First-principles data

tetragonal Ta5W4Zn (P4/mmm, No. 123), (101) slab, 12.7 Å slab; PBEsol; electron work function: 4.05 eV
tetragonal AlRu4Ta2Ti (P4/mmm, No. 123), (110) slab, 10.9 Å slab; HSE06; electron work function: 4.60 eV
ZrAg4 (I4/m), (110) surface, 18.5 Å film; r²SCAN; electron work function: 4.40 eV
CaCo2Sn2 (I4/mmm), (101) surface, 7.8 Å film; r²SCAN; electron work function: 4.06 eV
monoclinic CoNb4Ru5 (C2/m, No. 12), (110) slab, 11.9 Å slab; PBEsol; electron work function: 4.21 eV
tetragonal AlNb5W4 (P4/mmm, No. 123), (101) slab, 9.5 Å slab; PBEsol; electron work function: 4.04 eV
tetragonal AlGaHf (P4/nmm, No. 129), (001) slab, 20.9 Å slab; PBEsol; electron work function: 4.26 eV
AlCa3Mg2, (110) film, thickness ≈ 11 Å, Sr substituted for the outermost Ca; r²SCAN; electron work function: 2.64 eV
ScV2Ga4 (I4/mmm), (101) surface, 4.0 Å film; HLE17; electron work function: 5.15 eV
Co3V, (0001) film, thickness ≈ 14 Å, Ni substituted for the outermost Co; HSE06; electron work function: 5.15 eV
tetragonal FeLaMnSi2 (I-4m2, No. 119), (100) slab, 5.9 Å slab; r²SCAN; electron work function: 3.69 eV
tetragonal IrLaOSb (P4/nmm, No. 129), (100) slab, 10.5 Å slab; r²SCAN (remark: doubtful); electron work function: 3.55 eV
rhombohedral InNTi2 (R-3m, No. 166), (11-20) slab, 6.1 Å slab; r²SCAN; electron work function: 3.55 eV
hexagonal AsNiPZr2 (P63/mmc, No. 194), (11-20) slab, 5.7 Å slab; r²SCAN+rVV10; electron work function: 4.17 eV
orthorhombic Cu6Pt5Zn (Immm, No. 71), (001) slab, 17.1 Å slab; r²SCAN; electron work function: 5.18 eV
orthorhombic Ni2ScYZn (Imm2, No. 44), (010) slab, 10.4 Å slab; PBEsol; electron work function: 3.90 eV